Cu2Sb2Se5, sheet by PBEsol -> workfunction 5.36 eV
Al5 Cu1 Rh6 (C2/m, no. 12), neutral point defect Rh(Al) (site 1 of 3), 36-atom cell by r2SCAN -> mean radial shift ⟨Δr⟩ of the defect's first neighbours (negative if inward) 0.044 Å, largest displacement magnitude among host-lattice atoms 0.051 Å